Computed values

| compound | system | theory | remark | mean F nearest-neighbour bond length [Å] | shortest nearest-neighbour bond length at the fluorine atom [Å] | max. F NN distance [Å] | F off-center displacement [Å] | mean bond distance between the atom to be replaced and its first neighbours in the perfect host crystal [Å] | direction-averaged linear strain of the lattice at zero stress [%] |
|---|---|---|---|---|---|---|---|---|---|
| F-substituted beta-Ga<sub>2</sub>O<sub>3</sub> (C2/m, O-site fraction 1.11%, dopant concentration 6.3×10²⁰ cm⁻³) | periodic array of neutral dopants, site beside 3 Ga (1 of them tetrahedral), at the undoped r2SCAN lattice, site symmetry m | DFT (r2SCAN) | not checked against measurements; another form is close in energy, and other methods may prefer it | 2.092 | 1.934 | 2.171 | 0.11 | 1.909 | 0.165 |